We ran r2SCAN on HSE06 geometries on the complex formed by carbon on the silicon site and a vacant silicon site in 4H-silicon carbide (4H polytype, charge -2, spin 1, on the hexagonal site of Si and the quasi-cubic site of Si, about C1 symmetry, nucleus: Si with 4 C at 1.82 to 1.91 Å, 3.78 Å from the atom with the most spin) (remark: the isotropic part lacks core polarization) and found that its isotropic part of the ²⁹Si hyperfine tensor is 14.0 MHz and its ²⁹Si dipolar hyperfine coupling T (A∥ = a$_{iso}$ + 2T) is 0.36 MHz.